First-principles data

| formula | system | theory | remark | result |
|---|---|---|---|---|
| aqueous conversion of [Co(C2H4O7P2)(H2O)4]²⁻ (octahedral, quartet, ligand bound by 2 phosphoryl O, protonated at alcohol O) to [Co(C2H4O7P2)(H2O)3]²⁻ (trigonal bipyramidal, quartet, ligand bound by 2 phosphoryl O, protonated at alcohol O) | balanced by liquid water; ligand, in any protonation state: 1-hydroxyethane-1,1-diphosphonate | r²SCAN-D4/SMD//B3LYP-D4 with no outer waters | not checked against measurements | ΔG° at 25 °C 12.4 kJ mol⁻¹ |
| C-substituted SiGe (F-43m, 0.926% C occupancy on the Ge site, 2.2×10²⁰ cm⁻³) | ordered alloy phase, periodic dopants in the neutral charge state, undoped r2SCAN lattice vectors, spin-orbit effects omitted | r2SCAN | the same calculation in HSE06 missed its lab check | theoretical doping-induced band gap change between the host-like band edges -0.002 eV |
| a-InGaO (In:Ga = 1:1) | In atom (with a share of the trapped electrons; neighbours O at 2.08, 2.11 and 2.27 Å; nearest metal Ga at 2.65 Å; 1.47 Å from the defect) at an O vacancy holding one H (charge -1; as H on metal; the missing O was bonded to 1 In and 2 Ga; nearest metals In at 1.5 Å, Ga at 1.7 Å, Ga at 2.7 Å, Ga at 3.5 Å and In at 3.7 Å) | HSE06 ΔSCF on r²SCAN geometries | not checked against measurements; a learned potential made the glass; metals trap two of the electrons, and in HSE06 such forms are almost never as stable as charge +1; without the cell's charged background, about 0.2 eV higher per unit of positive charge | In 3d BE shift vs. mean In BE of the defect-free film -0.33 eV |
| zinc-blende GeSi | Br_{Ge} | DD-RSH-CAM | a lower state may be missing; not converged with the cell's size; a charge may not be stable | (0/-) CTL above the VBM 0.91 eV; (0/-) CTL below the CBM 0.10 eV |
| BO⁻ formation by electron attachment to gas-phase B(O)H with loss of a neutral hydrogen atom | - | r²SCAN-D4//ωB97X-D3(BJ) | not checked against measurements | thermochemical reaction threshold ΔE(0 K) 2.25 eV |
| Si(100)-(2×1):F with one F per dimer atom | etch step (*Ge)(*Si)SiF2 + HF(g) → (*Ge)SiF3 + *SiH (HF breaking the Si-Si back bond; once the site has reacted with 1 F2; Ge in place of one of the site's Si neighbours), lateral cell size: 1.18 nm² | r²SCAN+rVV10 | its k-points omit Γ, so the gap may be too wide | position of the slab's highest filled level prior to reaction, with the vacuum level set to zero -6.73 eV; lowest unoccupied level of the slab relative to the vacuum level before reaction -5.28 eV |
| amorphous Ga2O3 | O atom (bonded to 3 Ga at 1.85 to 1.98 Å), defect-free, melt-quenched sample 2 | r2SCAN | such values missed their lab check; a learned potential made the glass | NQCC C_Q for ¹⁷O 3.88 MHz; quadrupole asymmetry parameter η 0.77 |
| interstitial O in amorphous In-Ga-Zn oxide (In:Ga:Zn = 2:3:1) | mean over sites, Fermi level at the conduction band minimum, against ½O2 | HSE06 (relaxed in HSE06) | a learned potential made the glass; not checked against measurements, and a related check on crystals missed | formation energy at charge 0 1.00 eV; formation energy at charge -1 0.26 eV; formation energy at charge -2 -1.25 eV |
| clean W(110) surface | reaction Mo(CO)6 → Mo(CO)5* + CO* at a full inhibitor layer of butanal (bound by butanal → C4H7O* + ½ H2; 4.0 per nm²), less one molecule per cell,, 1.48 nm² periodic slab model | r²SCAN+rVV10 | not checked against measurements | ΔE_rxn (separated reactants → adsorbed products) -3.42 eV |
| aqueous cleavage of the Si-N bond of SiCl(OH)2-NHSiH3 (a cluster model of nitride with leftover Cl) by OH⁻ | associative attack at 1 molar etchant, with 3 more water molecules included explicitly | ωB97M-V/SMD//B3LYP-D4 | this method missed its lab check; a lower path may exist; ωB97M-V's Si-N barriers are far below those from measured etch rates | free energy of activation ΔG_act (25 °C, max. rise from reactants or any prior minimum) 76.3 kJ mol⁻¹; log10(k_Eyring/s⁻¹) per bond at 25 °C with 1 mol/L etchant -0.6; log_10 of the second-order transition-state theory rate constant per bond in M⁻¹ s⁻¹ (25 °C, dilute limit) 4.8 |
| BaTiO3 in its perovskite form | R3m, cell relaxed at zero pressure, pseudocubic frame with a ≤ b ≤ c | PBEsol on r²SCAN+rVV10 geometries | not checked against measurements | avg. Ba Born effective charge (BEC, aa component) 2.80 e; mean barium dynamical effective charge along the b axis 2.80 e; avg. Ba Born effective charge (BEC, cc component) 2.80 e; avg. Ti Born effective charge (BEC, aa component) 6.19 e; mean titanium dynamical effective charge along the b axis 6.19 e; avg. Ti Born effective charge (BEC, cc component) 6.19 e |
| bixbyite scandium sesquioxide | Al_{Sc}, q = 0, Sc site (6 × O, 2.12 Å) | r2SCAN | such values missed their lab check, which had only other elements | initial-state Sc 2p core-level binding-energy shift relative to the perfect crystal, averaged over 6 atoms 3.2 Å from the defect center 0.01 eV; initial-state Sc 2p core-level binding-energy shift relative to the perfect crystal, averaged over 3 atoms 3.7 Å from the defect center 0.02 eV; initial-state Sc 2p core-level binding-energy shift relative to the perfect crystal, averaged over 2 atoms 4.9 Å from the defect center 0.04 eV |
| the gas-phase dissociative ionization e⁻ + SnCl2(NCMe) → SnCl2 + MeCN⁺ + 2 e⁻ | NCMe: acetonitrile | CCSD(T)//ωB97X-D3(BJ) | not checked against measurements | thermochemical reaction threshold ΔE(0 K) 12.72 eV |
| CH2CHCH/CoAl(110) with mixed Al/Co termination | - | optB88-vdW//rev-vdW-DF2 | the same calculation in rev-vdW-DF2 missed its lab check | formation energy relative to CH4(g) and H2(g) 2.70 eV |
| a Si vacancy near the interface of pseudomorphic Si0.75Ge0.25 on Si(001) | 0.7 Å into the Si from interface 1, at a site bonded to 4 Si | r2SCAN | one site in one model; one charge is only metastable; a nearby site is lower; a lower state of another sort isn't counted; the same calculation in HSE06 missed its lab check | +2/+1 CTL relative to the Si0.75Ge0.25 VBM -0.28 eV; +1/0 CTL relative to the Si0.75Ge0.25 VBM -0.17 eV |
| bare Mo(110) versus amorphous Si3N4 with 4.3 NH2 and 4.3 NH per nm² | initial uptake of MoCl5 after the inhibitor benzaldehyde (100 Pa; a full layer wherever it stays), gas-phase precursor at a pressure of 10 Pa | transition-state theory on rev-vdW-DF2//r²SCAN+rVV10 (no better than guessing on published processes) | this method missed its lab check on sticking probabilities; first steps on ideal surfaces, not a film's selectivity; one patch of a glass that a learned potential made; the slab has a lower form; this approach missed its lab check on selectivity; uptake on Mo(110) may be too high; uptake on Si3N4 may be too high | log10 of the uptake selectivity for Mo(110) over Si3N4 (ratio of rates) at 250 °C 0.0; log10 of the uptake selectivity for Mo(110) over Si3N4 (ratio of rates) at 400 °C 0.5 |